First-principles data

[r2SCAN] Hf6Al6N (space group Fd-3m): plasma frequency = 2.41 eV, rms Fermi velocity = 2.83 ×10⁵ m/s, resistivity times mean free path = 26.1 ×10⁻¹⁶ Ω m²
[r2SCAN] CsBa(CO3)2 (space group C2/c): plasma frequency = 0.58 eV, rms Fermi velocity = 0.63 ×10⁵ m/s, resistivity times mean free path = 102 ×10⁻¹⁶ Ω m², lowest plasma frequency = 0.44 eV, highest plasma frequency = 0.66 eV, resistivity times mean free path along best axis = 76.5 ×10⁻¹⁶ Ω m²
[r2SCAN] PtGe4 (space group P4/nbm): plasma frequency = 5.43 eV, rms Fermi velocity = 7.06 ×10⁵ m/s, resistivity times mean free path = 12.9 ×10⁻¹⁶ Ω m², lowest plasma frequency = 5.31 eV, highest plasma frequency = 5.64 eV, resistivity times mean free path along best axis = 11.7 ×10⁻¹⁶ Ω m²
[r2SCAN] BaCuP (space group P63/mmc): plasma frequency = 1.40 eV, rms Fermi velocity = 4.11 ×10⁵ m/s, resistivity times mean free path = 108 ×10⁻¹⁶ Ω m², lowest plasma frequency = 0.98 eV, highest plasma frequency = 1.57 eV, resistivity times mean free path along best axis = 89.7 ×10⁻¹⁶ Ω m²
[r2SCAN] Sc5Au6Al (space group Immm): plasma frequency = 3.57 eV, rms Fermi velocity = 4.15 ×10⁵ m/s, resistivity times mean free path = 17.6 ×10⁻¹⁶ Ω m², lowest plasma frequency = 2.97 eV, highest plasma frequency = 4.44 eV, resistivity times mean free path along best axis = 11.3 ×10⁻¹⁶ Ω m²
[r2SCAN] Dy5Ga3 (space group I4/mcm): plasma frequency = 1.85 eV, rms Fermi velocity = 2.12 ×10⁵ m/s, resistivity times mean free path = 33.1 ×10⁻¹⁶ Ω m², lowest plasma frequency = 1.44 eV, highest plasma frequency = 2.03 eV, resistivity times mean free path along best axis = 28.1 ×10⁻¹⁶ Ω m²
[r2SCAN] LaScNi2Al4 (space group Amm2): plasma frequency = 3.37 eV, rms Fermi velocity = 3.47 ×10⁵ m/s, resistivity times mean free path = 17.5 ×10⁻¹⁶ Ω m², lowest plasma frequency = 2.63 eV, highest plasma frequency = 3.90 eV, resistivity times mean free path along best axis = 13.7 ×10⁻¹⁶ Ω m²
[r2SCAN] Ca3Zn2Ga3 (space group Cmcm): plasma frequency = 3.59 eV, rms Fermi velocity = 4.55 ×10⁵ m/s, resistivity times mean free path = 18.9 ×10⁻¹⁶ Ω m², lowest plasma frequency = 2.89 eV, highest plasma frequency = 4.53 eV, resistivity times mean free path along best axis = 11.7 ×10⁻¹⁶ Ω m²
[r2SCAN] CaY2Pt9 (space group R-3m): plasma frequency = 3.67 eV, rms Fermi velocity = 3.63 ×10⁵ m/s, resistivity times mean free path = 14.3 ×10⁻¹⁶ Ω m², lowest plasma frequency = 2.90 eV, highest plasma frequency = 4.00 eV, resistivity times mean free path along best axis = 12.5 ×10⁻¹⁶ Ω m²
[r2SCAN] Sc6Zn3Al (space group P21/m): plasma frequency = 1.65 eV, rms Fermi velocity = 1.70 ×10⁵ m/s, resistivity times mean free path = 33.6 ×10⁻¹⁶ Ω m², lowest plasma frequency = 1.54 eV, highest plasma frequency = 1.70 eV, resistivity times mean free path along best axis = 31.4 ×10⁻¹⁶ Ω m²
[r2SCAN] Ag2Zn6Al (space group C2/c): plasma frequency = 5.17 eV, rms Fermi velocity = 8.89 ×10⁵ m/s, resistivity times mean free path = 17.4 ×10⁻¹⁶ Ω m², lowest plasma frequency = 4.75 eV, highest plasma frequency = 5.59 eV, resistivity times mean free path along best axis = 15.6 ×10⁻¹⁶ Ω m²
[r2SCAN] WMn8Ru3 (space group P3m1): plasma frequency = 1.46 eV, rms Fermi velocity = 1.15 ×10⁵ m/s, resistivity times mean free path = 29.9 ×10⁻¹⁶ Ω m², lowest plasma frequency = 1.04 eV, highest plasma frequency = 1.63 eV, resistivity times mean free path along best axis = 24.5 ×10⁻¹⁶ Ω m²
[r2SCAN] Cu2InSe2S (space group Cc): plasma frequency = 2.65 eV, rms Fermi velocity = 3.51 ×10⁵ m/s, resistivity times mean free path = 26.0 ×10⁻¹⁶ Ω m², lowest plasma frequency = 2.30 eV, highest plasma frequency = 2.98 eV, resistivity times mean free path along best axis = 20.3 ×10⁻¹⁶ Ω m²
[r2SCAN] ScHfAu2 (space group P4/mmm): plasma frequency = 5.15 eV, rms Fermi velocity = 4.75 ×10⁵ m/s, resistivity times mean free path = 9.25 ×10⁻¹⁶ Ω m², lowest plasma frequency = 4.91 eV, highest plasma frequency = 5.61 eV, resistivity times mean free path along best axis = 8.50 ×10⁻¹⁶ Ω m²
[r2SCAN+rVV10] PaHCl (space group R-3m): plasma frequency = 2.59 eV, rms Fermi velocity = 2.79 ×10⁵ m/s, resistivity times mean free path = 23.4 ×10⁻¹⁶ Ω m², lowest plasma frequency = 0.35 eV, highest plasma frequency = 3.16 eV, resistivity times mean free path along best axis = 15.8 ×10⁻¹⁶ Ω m²
[r2SCAN] Hf6CO (space group P-31c): plasma frequency = 1.77 eV, rms Fermi velocity = 3.24 ×10⁵ m/s, resistivity times mean free path = 52.8 ×10⁻¹⁶ Ω m², lowest plasma frequency = 1.53 eV, highest plasma frequency = 2.18 eV, resistivity times mean free path along best axis = 36.8 ×10⁻¹⁶ Ω m²
[r2SCAN] LaYIrPd (space group F-43m): plasma frequency = 5.09 eV, rms Fermi velocity = 6.30 ×10⁵ m/s, resistivity times mean free path = 12.3 ×10⁻¹⁶ Ω m²
[r2SCAN] Sc2AuAl3 (space group R-3m): plasma frequency = 4.74 eV, rms Fermi velocity = 5.05 ×10⁵ m/s, resistivity times mean free path = 11.8 ×10⁻¹⁶ Ω m², lowest plasma frequency = 4.58 eV, highest plasma frequency = 5.04 eV, resistivity times mean free path along best axis = 10.4 ×10⁻¹⁶ Ω m²
[r2SCAN] Nb2MoMn (space group Pmma): plasma frequency = 4.10 eV, rms Fermi velocity = 4.34 ×10⁵ m/s, resistivity times mean free path = 14.1 ×10⁻¹⁶ Ω m², lowest plasma frequency = 2.05 eV, highest plasma frequency = 5.03 eV, resistivity times mean free path along best axis = 9.23 ×10⁻¹⁶ Ω m²
[r2SCAN] Sr2Mg6Zn3 (space group P-62m): plasma frequency = 4.67 eV, rms Fermi velocity = 5.72 ×10⁵ m/s, resistivity times mean free path = 14.2 ×10⁻¹⁶ Ω m², lowest plasma frequency = 3.94 eV, highest plasma frequency = 5.86 eV, resistivity times mean free path along best axis = 10.2 ×10⁻¹⁶ Ω m²
[r2SCAN+U] Sr4Fe3InO12 (space group Im-3m): plasma frequency = 2.79 eV, rms Fermi velocity = 6.69 ×10⁵ m/s, resistivity times mean free path = 44.4 ×10⁻¹⁶ Ω m², spin polarisation of current = 100 %
[r2SCAN] Pt5GeSi (space group P4/mmm): plasma frequency = 2.55 eV, rms Fermi velocity = 5.74 ×10⁵ m/s, resistivity times mean free path = 44.4 ×10⁻¹⁶ Ω m², lowest plasma frequency = 2.48 eV, highest plasma frequency = 2.70 eV, resistivity times mean free path along best axis = 44.3 ×10⁻¹⁶ Ω m²
[r2SCAN] Pd4CuAg3 (space group I4/mmm): plasma frequency = 6.65 eV, rms Fermi velocity = 8.29 ×10⁵ m/s, resistivity times mean free path = 9.99 ×10⁻¹⁶ Ω m², lowest plasma frequency = 6.44 eV, highest plasma frequency = 6.76 eV, resistivity times mean free path along best axis = 9.33 ×10⁻¹⁶ Ω m²
[r2SCAN] YAg7Al5 (space group Imm2): plasma frequency = 4.05 eV, rms Fermi velocity = 5.89 ×10⁵ m/s, resistivity times mean free path = 19.2 ×10⁻¹⁶ Ω m², lowest plasma frequency = 3.93 eV, highest plasma frequency = 4.26 eV, resistivity times mean free path along best axis = 18.6 ×10⁻¹⁶ Ω m²